* gaseous SiPhF3⁺, doublet, cation of: trifluoro(phenyl)silane: ωB97X-D3(BJ) Hirshfeld charge on Si 0.64 e, Hirshfeld charge on the phenyl ligand 0.84 e, Hirshfeld (stockholder) charge of each F atom -0.16 e, Si Hirshfeld spin population 0.00, Hirshfeld spin population on the phenyl ligand 1, integrated spin density on each F atom (Hirshfeld partitioning) 0.00
* the gas-phase dissociation OsO3F2⁺ → OsO3F⁺ + F: ωB97M-V//ωB97X-D3(BJ) (remark: not checked against measurements; the double hybrid and the other functionals disagree) dissociation energy at 0 K 0.38 eV
* Ge (Fd-3m) with Bi on 1.85% of the Ge sites (8.1×10²⁰ cm⁻³), periodic array of neutral dopants, at the undoped r2SCAN lattice, no spin-orbit coupling, conduction band edge taken at L: HSE06 on r2SCAN geometries (remark: this method missed its lab check; the sampled k-points may miss some valleys) blue shift of the absorption edge of the undoped host at the same electron concentration in jellium 0.474 eV, electron effective mass from the plasma frequency (undoped host in jellium, same n) 0.175 m_0, bare plasma frequency ω$_p$ of the dopant-free host with equally many electrons in jellium 2.53 eV
* clean GaAs(001)-(2×4)β2, reaction Ga(CH3)3(g) → Ga(CH3)2* + CH3* (dissociative adsorption) at the two atoms of one dimer (bare As and bare As), for a top dimer in a 2.55 nm² periodic cell: transition-state theory on rev-vdW-DF2//r2SCAN+rVV10 (remark: r2SCAN+rVV10 missed its lab check on barriers; a barrierless path may exist) log10(rate/s⁻¹) per free site from the gas at 1 Torr, 400 °C -5.4, log10(rate/s⁻¹) per free site from the gas at 1 Torr, 550 °C -4.2, log10(rate/s⁻¹) per free site from the gas at 1 Torr, 700 °C -3.3, log10 of the rate constant in s⁻¹ from the adsorbed state at 400 °C 3.1, log10 of the rate constant in s⁻¹ from the adsorbed state at 550 °C 4.9, log10 of the rate constant in s⁻¹ from the adsorbed state at 700 °C 6.1
* self-standing TiO$_2$(010) film of 5 cationic layers derived from the bulk brookite structure, indexed with a = 9.2 Å, b = 5.4 Å, c = 5.1 Å, no adsorbates: one-shot HSE06 on r2SCAN+rVV10 orbitals and geometries (remark: not checked against measurements; one-shot gaps come out too wide in this compound; the k-mesh can miss a band edge) average bulk-based EA of the two surfaces 3.88 eV
* amorphous SiO2 with 4.1 OH per nm², reaction O-H* + Hf(NMe2)4 → O-Hf(NMe2)3* + HNMe2 (Hf(NMe2)4 = tetrakis(dimethylamido)hafnium) at a full inhibitor layer of 1,2,4-triazole (bound by triazole + OH* → C2H2N3* + H2O; 3.4 per nm²), 1.45 nm² cell: HSE06-D3(BJ)//r2SCAN+rVV10 (remark: not checked against measurements; a higher saddle may lie on the way; an unconfirmed saddle; one patch of a glass that a learned potential made; the slab has a lower form) transition-state level, with the zero of energy at the separated reactants 0.04 eV, activation energy from the adsorbed state 1.02 eV
* amorphous InGaZnO4, Ga atom (bonded to 4 O; 3.51 Å from the defect) at an O vacancy holding one H (charge -1; as H on metal; the missing O was bonded to 2 In, 1 Ga and 1 Zn; nearest metals In at 1.6 Å, In at 2.0 Å, Zn at 2.2 Å, Ga at 3.3 Å and Ga at 3.4 Å): HSE06 on r2SCAN geometries (remark: such values missed their lab check; a learned potential made the glass; metals trap two of the electrons, and in HSE06 such forms are almost never as stable as charge +1) C_Q (e²qQ/h) of ⁷¹Ga -11.5 MHz
* amorphous Si3N4 with 4.3 NH2 and 4.3 NH per nm², reaction APTES → SiC9H23NO3* (in which the surface's N-Si bond parts; APTES = (3-aminopropyl)triethoxysilane), 1.16 nm² cell: optB88-vdW//r2SCAN+rVV10 (remark: r2SCAN+rVV10 missed its lab check on barriers; its edge-sharing tetrahedra may be unusually reactive; one patch of a glass that a learned potential made; the slab has a lower form) transition-state level, with the zero of energy at the separated reactants -0.02 eV
* surface reaction Al(CH$_3$)I$_2$_ads → Al(CH$_3$)I_ads + I_ads on single-crystal Cu(111): harmonic transition-state theory on optB88-vdW//rev-vdW-DF2 (remark: the same calculation in rev-vdW-DF2 missed its lab check on barriers; a bond is so stretched that an adsorbate may be little more than its pieces) lg(k$_{rev}$/s⁻¹) at 300 °C, site-normalised, unit coverages 12.1
* gas-phase ion-pair formation e⁻ + SnCl3(OSiMe3) → SnCl3⁻ + OSiMe3⁺ (rearranged) + e⁻: r2SCAN-D4//ωB97X-D3(BJ) (remark: not checked against measurements) thermochemical threshold at 0 K 5.79 eV
* surface reaction CH$_3$CO_ads → CH$_2$CO_ads + H_ads on single-crystal Ir(211): r2SCAN+rVV10//rev-vdW-DF2 (remark: the same calculation in rev-vdW-DF2 missed its lab check) barrier height from the adsorbed reactant to the transition state 0.93 eV
* surface reaction Al(CH$_3$CH(CH$_2$)CH$_3$)3F(ads) + TiF$_3$(ads) → Al(CH$_3$CH(CH$_2$)CH$_3$)2F(ads) + Ti(CH$_3$CH(CH$_2$)CH$_3$)F$_3$(ads) on Al$_3$Ti(110) with Al termination: rev-vdW-DF2 (remark: the barrier may be too low, as DFT didn't follow the whole path) d(Al–C) at the transition state for the bond being cleaved 2.32 angstrom, C-Ti bond length in the transition state (forming bond) 2.37 angstrom, absolute value of the transition-state imaginary frequency, frozen slab 340 1/cm, Bader charge on the adsorbate in the transition state (net) -2.03 e, ZPE correction to E$_a$,fwd 0.01 eV
* heavily cerium-doped β-Ga$_2$O$_3$ (C2/m) with dopants occupying 4.17% of the gallium sites (1.6×10²¹ atoms/cm³), dopants: neutral and periodic, site neighbors: 6 O, lattice: undoped r2SCAN, site symmetry: m, SOC: off: TASK on r2SCAN geometries (remark: not checked against measurements; dopant states pin the Fermi level, so the carrier count is an estimate) mean energy of the third-lowest majority-spin Ce f level in the conduction band (above the valence band edge) 5.69 eV, bottom of the third-lowest majority-spin Ce f level in the conduction band (above the valence band edge) 5.50 eV, top of the third-lowest majority-spin Ce f level in the conduction band (above the valence band edge) 5.90 eV, filling of the third-lowest majority-spin Ce f level in the conduction band 0.0 %, share on Ce of the third-lowest majority-spin Ce f level in the conduction band 94 %
* reaction of MoO$_2$Cl$_2$ with SiH$_2$Cl$_2$ to form MoO$_2$(SiHCl$_2$)Cl and HCl in the gas phase: transition-state theory with Eckart tunneling on CCSD(T)//ωB97X-D3(BJ) (remark: not checked against measurements; its basis overbinds saddles with such heavy atoms, so the barrier is probably too low) base-10 logarithm of the limiting high-pressure rate constant k$_∞$ in cm³ molecule⁻¹ s⁻¹ at 100 °C -37.9, base-10 logarithm of the limiting high-pressure rate constant k$_∞$ in cm³ molecule⁻¹ s⁻¹ at 200 °C -32.9, base-10 logarithm of the limiting high-pressure rate constant k$_∞$ in cm³ molecule⁻¹ s⁻¹ at 300 °C -29.7, base-10 logarithm of the limiting high-pressure rate constant k$_∞$ in cm³ molecule⁻¹ s⁻¹ at 400 °C -27.4
* monoclinic HfO$_2$, space group P21/c, with Ga on 12.5% and Nb on 12.5% of cation sites, zero external stress, random alloy modelled by one Hf$_{24}$Ga$_4$Nb$_4$O$_{64}$ SQS: r2SCAN+rVV10 average dynamical charge of Ga, Born (transverse) 3.61 e, average dynamical charge of Hf, Born (transverse) 5.19 e, average dynamical charge of Nb, Born (transverse) 6.11 e, average dynamical charge of O, Born (transverse) -2.55 e
* CsCl-type RuAl Σ3 (111)[1$\bar{1}$0] symmetric tilt boundary with Si replacing Al, 6.49 solutes per nm² of boundary: LAK + Landauer transport (remark: the same calculation in r2SCAN missed its lab check on pure metals' clean boundaries; the solute hardly binds there; the solute's site lies off the boundary plane; may not be converged) change in specific resistance relative to the clean grain boundary 0.030 fΩ m², AR 1.56 fΩ m², average electron reflection coefficient 68.4 %, Landauer conductance per unit cross-sectional area 0.4387 ×10¹⁵ S/m²